Computed values

Task: estimate the PBEsol (partly with r2SCAN force constants) + T-matrix and Boltzmann transport result for a magnesium-for-silicon substitution in 3C-SiC [F-43m] (q = -2, n_def = 1 × 10²⁰ cm⁻³, no scattering by free carriers) (remark: the same calculation in r2SCAN missed its lab check on dopants that give free carriers; may not be converged in the phonon mesh).
Answer: phonon thermal conductivity at 300 K with the defect's mass mismatch but unchanged force constants 474 W/(m K)